DFT results

| formula | symmetry | system | theory | remark | result |
|---|---|---|---|---|---|
| MoTa5C6 | Cmmm, no. 65 | - | LAK | - | average DOS within approximately ±0.4 eV of the Fermi level 0.345 states/eV per atom |
| ordered Zr0.5Ti0.5N | P3m1, no. 156 | - | DFT (PBEsol) | - | average DOS within approximately ±0.4 eV of the Fermi level 0.358 states/eV per atom |
| Ga4CdAu | Pmn2_1, no. 31 | - | DFT-LDA | doubtful: the average over energy may be far from the value at the Fermi level itself, and can even change the other way | average DOS within approximately ±0.4 eV of the Fermi level 0.332 states/eV per atom |
| NbHf5CN5 | P3m1, no. 156 | pressure: 8 GPa | DFT-LDA | - | average DOS within approximately ±0.4 eV of the Fermi level 0.291 states/eV per atom |
| NbTa5C6 | Pmmm, no. 47 | +1.5% equibiaxial strain in (001) | RPBE | - | average DOS within approximately ±0.4 eV of the Fermi level 0.324 states/eV per atom |
| spinel tricobalt tetrasulfide | - | applied [110]–[001] shear of +3.6% | DFT (PBEsol) | - | average DOS within approximately ±0.4 eV of the Fermi level 0.652 states/eV per atom |
| Ti3C2Si | P6_3/mmc, no. 194 | -3% equibiaxial strain in (0001) | DFT (PBE) | - | average DOS within approximately ±0.4 eV of the Fermi level 0.316 states/eV per atom; strain energy E_s 28.83 meV/atom; average in-plane normal stress (+ tensile, − compressive) -13.17 GPa |
| NbZr2HfO8 | I-4, no. 82 | -1% uniaxial deformation along [001] | DFT (PBE) | doubtful | average DOS within approximately ±0.4 eV of the Fermi level 0.328 states/eV per atom |
| FeCu5Se6 | P3m1, no. 156 | +1.5% equibiaxial strain in (0001) | DFT (PBEsol) | - | average DOS within approximately ±0.4 eV of the Fermi level 0.611 states/eV per atom; spin polarisation near the Fermi level -31.16 %; largest local magnetic moment (spin contribution) 2.333 Bohr magnetons; strain energy E_s 2.389 meV/atom; average in-plane normal stress (+ tensile, − compressive) 1.376 GPa |
| MoTiSe2Te2 | Pm, no. 6 | pressure: 1.5 GPa | DFT (PBE) | - | average DOS within approximately ±0.4 eV of the Fermi level 0.629 states/eV per atom |
| Fe2PBr | P4mm, no. 99 | spin-polarized, FM | LDA (VWN) | - | average DOS within approximately ±0.4 eV of the Fermi level 0.819 states/eV per atom; spin polarisation near the Fermi level -24.86 %; largest local magnetic moment (spin contribution) 2.014 Bohr magnetons |
| Ni3PtGe4 | Pmc2_1, no. 26 | +4.5% uniaxial deformation along [100] | DFT-LDA | - | average DOS within approximately ±0.4 eV of the Fermi level 0.311 states/eV per atom; longitudinal stress in uniaxial tension (+) or compression (−) 4.966 GPa |
| ordered PdSe0.75S1.25 | R3, no. 146 | -1.6% equibiaxial strain in (0001) | MS2 | - | average DOS within approximately ±0.4 eV of the Fermi level 0.582 states/eV per atom |
| Co9MoTa2 | R3m, no. 160 | -1.6% equibiaxial strain in (0001) | DFT-LDA | - | average DOS within approximately ±0.4 eV of the Fermi level 0.942 states/eV per atom; strain energy E_s 11.62 meV/atom; average in-plane normal stress (+ tensile, − compressive) -10.89 GPa |
| Co6ZrGe6 | P6/mmm, no. 191 | +1.6% biaxial strain in (11-20), no Poisson relaxation | DFT-LDA | - | average DOS within approximately ±0.4 eV of the Fermi level 0.767 states/eV per atom; strain energy E_s 10.03 meV/atom; average in-plane normal stress (+ tensile, − compressive) 7.734 GPa |
| NbMo2WSe8 | Pmm2 | +0.75% biaxial strain in the (010) plane | r²SCAN+D3(BJ) | - | average DOS within approximately ±0.4 eV of the Fermi level 0.304 states/eV per atom; strain energy E_s 1.646 meV/atom; average in-plane normal stress (+ tensile, − compressive) 1.613 GPa |